First-principles data

Task: estimate the mBEEF result for Cr2Sn (space group I4/mmm).
Answer: density of electronic states g(E) within roughly 0.2 eV on either side of the Fermi level 0.770 states/eV per atom and average Fermi velocity 3.504 10⁵ m/s

Q: What does DFT (r2SCAN) give for Cu3AgIn (space group Cm) (at p = 5 GPa)?
A: The density of electronic states g(E) within roughly 0.2 eV on either side of the Fermi level is 0.269 states/eV per atom.

Task: estimate the hybrid DFT (HSE06) result for Ti3N (space group P6322) (remark: doubtful: the average over energy may be far from the value at the Fermi level itself, and can even change the other way).
Answer: density of electronic states g(E) within roughly 0.2 eV on either side of the Fermi level 0.229 states/eV per atom

Q: What does DFT (LDA) give for Y2CuGa (space group Fm-3m)?
A: The density of electronic states g(E) within roughly 0.2 eV on either side of the Fermi level is 0.855 states/eV per atom, the average Fermi velocity is 2.206 10⁵ m/s, the modulus of rigidity (Hill average) is 36.14 GPa, the Young's modulus (Voigt–Reuss–Hill average) is 94.41 GPa, the elastic stiffness constant C11 is 117.1 GPa and the elastic stiffness constant C12 is 63.12 GPa.